When a sheet of LiBiCl4 is calculated with GGA-PBEsol, the electron affinity is 4.57 eV.
When cubic FeMg₂O₆Ta in Fm3̄m is calculated with GGA-PBEsol, the density is 5.825 g/cm³, the mean distance to the nearest neighbour is 2.019 Å, the lattice constant a is 7.577 Å and the mean distance from the Mg site to its 12 nearest neighbours is 2.679 Å.
We ran MACE-MPA-0 (machine-learned potential) on monoclinic Cu₅Pt in P2/m and found that its bulk modulus is 149 GPa.
When Zr2N2O in Pm is calculated with MACE-MPA-0 (machine-learned potential), the volume is 11.6 Å³ per atom.
When monoclinic AgSe in C2/c is calculated with PET-OMAD-S (machine-learned potential) (remark: doubtful: it relaxed to a cell whose proportions differ from the given one's by over 8%), the formation energy is -0.02 eV per atom.
When ScB4As5 in R3m is calculated with PET-OMat-S (machine-learned potential), the lowest optical phonon at the zone centre (negative if imaginary) is -89.22 cm⁻¹.
When hexagonal BiO₂Se₂V in P6̄m2 is calculated with PBE+D3(BJ), the formation energy is -0.68 eV per atom.
We ran PET-OMat-S (machine-learned potential) on rhombohedral Ga₂GeIn₂Te₅ in R3m (remark: without LO-TO splitting) and found that its highest zone-center phonon is 145 cm⁻¹.
When SnFCl in P4/nmm is calculated with PET-OMat-S (machine-learned potential), the lowest optical phonon at the zone centre (negative if imaginary) is -71.51 cm⁻¹.
When cubic InPb in Pm3̄m is calculated with PET-OMAD-S (machine-learned potential), the volume is 28.1 Å³ per atom.
When HfNbSe4 in R-3m (at 6 GPa) is calculated with LDA, the density of states within about 0.2 eV of the Fermi level is 0.698 states/eV per atom.
Measurements on SiO2 (P3221) find a = 4.9, c = 5.39 Å (quartz) and a density of 2.65 g/cm³ (β-quartz (low-temperature form, trigonal), 293 K). We ran r²SCAN on alpha-quartz SiO2 in P3221 and found that its lattice constant a is 4.924 Å, its lattice constant c is 5.423 Å, its density is 2.629 g/cm³, its mean distance to the nearest neighbour is 1.612 Å, its shortest distance from O to its first shell of neighbours is 1.612 Å and its longest distance from O to its first shell of neighbours is 1.617 Å.